Computed values

orthorhombic Sr2AgCu3P4 in C222, Ni on the Cu site (Ni_Cu) (5-fold site), 1 in 9 by r2SCAN -> a 5.950 Å, b 5.993 Å, c 9.826 Å, average distance from the impurity site to the 5 nearest atoms 2.288 Å, relative change in mean atomic volume -0.670 %
rhombohedral La8As5S3 in R-3m, neutral As monovacancy (V_As) (site 2 of 3), 32-atom cell, from the pure elements by r2SCAN -> E_f 4.3 eV
orthorhombic YAgZrS4 in Imma by MS0 (remark: doubtful: it includes the strain energy of another functional's geometry) -> enthalpy of formation -1.6 eV atom⁻¹
W2Fe3Al2 in R3m, Zn substituting for Fe (site 1 of 3), 1 in 12 by PBEsol -> a 4.053 Å, c 19.73 Å, average distance from the impurity site to the 11 nearest atoms 2.615 Å, relative change in mean atomic volume 1.444 %